With HSE06, we obtain for the Zn–vacancy complex (Zn_Ga–V_As) in cubic gallium arsenide (-1 charge state, S = 1/2, symmetry close to Cs) (remark: this charge is never the stable one) a total spin-up minus spin-down population of the As atoms of 0.34 electrons, a total spin-up minus spin-down population of the Ga atoms of 0.66 electrons and a total spin-up minus spin-down population of the Zn atoms of 0.01 electrons.